Computed values

- Cs5H4Br (space group C2/m), neutral H vacancy (site 2 of 2), 30-atom cell, from the pure elements: GGA-PBEsol defect formation energy 0.76 eV
- Li2TlAsS4 (space group I-42m), (100) surface, 9.9 Å film: HSE γ_surf 0.23 J/m^2
- SiO2 (silica) (space group Pmma, no. 51), neutral oxygen-site vacancy (site 4 of 4), 36-atom supercell: HSE average outward displacement of the defect's nearest neighbors -0.313 Å, maximum host-atom displacement Δr_max 0.367 Å
- CuAgBaSb2 (space group P4/nmm, no. 129): HISS density of states N(E) averaged over approximately EF ± 0.4 eV 0.274 states/eV per atom
- CoRu8Mo5 (space group Cm, no. 8), titanium dopant on a molybdenum site (next to 8 Mo and 4 Ru), site fraction 1/15: HSE12s density of states N(E) averaged over approximately EF ± 0.4 eV 0.768 states/eV per atom
- TiRu5Al4 (space group P4/mmm), neutral Ru-on-Al antisite (site 1 of 2), 40-atom cell, from the pure elements: GGA-PBEsol (remark: doubtful) defect formation energy 2.14 eV
- IrRb4O4 (space group I4/m, no. 87), neutral oxygen interstitial, 36-atom supercell: r²SCAN (remark: not the ground state; doubtful) calculated HOMO-LUMO energy gap ΔEHL 0.572 eV
- wurtzite magnesium sulfide (11-20) surface (space group P63mc, no. 186), d_slab = 10.1 Å: HSEsol valence band maximum below the vacuum level 7.16 eV